{"compound": "CoPd2Te2", "space_group": "C2", "method": "PBEsol", "logarithmically averaged phonon energy ħω_log [meV]": 11.9, "clean-limit London penetration depth [nm]": 75, "ξ_clean [nm]": 1825, "electron–phonon coupling constant times mean square phonon energy [meV²]": 106}